Calculated properties

- 2D heterostructure WSSe/titanium nitride bromide: r²SCAN+rVV10 (remark: unreliable, as it has next to no gap) interlayer binding energy 13.8 meV/Å^2, separation between the two sheets 3.55 Å, interfacial dipole step ΔV -0.322 eV
- MoTeSe on MoSTe: r²SCAN+rVV10 interlayer binding energy 17.9 meV/Å^2, separation between the two sheets 3.71 Å, interfacial dipole step ΔV 0.143 eV
- 2D heterostructure magnesium iodide/germanium monosulfide: r²SCAN+rVV10 interlayer binding energy 12.2 meV/Å^2, separation between the two sheets 3.58 Å, interfacial dipole step ΔV -0.154 eV
- 2D heterostructure lead iodide/SiH: r²SCAN+rVV10 interlayer binding energy 6.61 meV/Å^2, separation between the two sheets 2.90 Å, interfacial dipole step ΔV -0.0123 eV
- 2D heterostructure antimony triiodide/PtSeTe: r²SCAN+rVV10 interlayer binding energy 11.5 meV/Å^2, separation between the two sheets 3.81 Å, interfacial dipole step ΔV 0.000824 eV
- 2D heterostructure SrFI/In2Se3-tet: r²SCAN+rVV10 interlayer binding energy 9.69 meV/Å^2, separation between the two sheets 3.70 Å, interfacial dipole step ΔV -0.0517 eV
- 2D heterostructure lanthanum oxyiodide/ZrSSe: r²SCAN+rVV10 interlayer binding energy 11.5 meV/Å^2, separation between the two sheets 3.60 Å, interfacial dipole step ΔV -0.119 eV
- 2D heterostructure calcium hydroxide/lead iodide: r²SCAN+rVV10 interlayer binding energy 9.06 meV/Å^2, separation between the two sheets 2.55 Å, interfacial dipole step ΔV -0.0648 eV
- 2D heterostructure gallium(II) sulfide/gallium germanium telluride: r²SCAN+rVV10 interlayer binding energy 12.4 meV/Å^2, separation between the two sheets 3.75 Å, interfacial dipole step ΔV -0.0104 eV
- WTeSe on HfSe2: r²SCAN+rVV10 interlayer binding energy 15.6 meV/Å^2, separation between the two sheets 3.48 Å, interfacial dipole step ΔV -0.0509 eV
- 2D heterostructure boron nitride/ZnPS3: r²SCAN+rVV10 interlayer binding energy 15.5 meV/Å^2, separation between the two sheets 3.40 Å, interfacial dipole step ΔV -0.110 eV
- 2D heterostructure zirconium diselenide/mercuric iodide: r²SCAN+rVV10 interlayer binding energy 10.0 meV/Å^2, separation between the two sheets 3.53 Å, interfacial dipole step ΔV 0.0514 eV